## pristine Co(0001), surface Co atom (bonded to 9 Co, and to I of the adsorbate; 0.1 Å above the adsorbate-free surface's top heavy atom; one of 3 alike) beside reacted EtI (split into C2H5 (on Co) and I (on Co)), coverage = 1.19/nm2
r2SCAN+rVV10 results
remark: other products may be lower
minimum Co–Co bond length: 2.41 Å
length of the longest cobalt–cobalt bond: 2.54 Å
d(Co–I_ads): 2.65 Å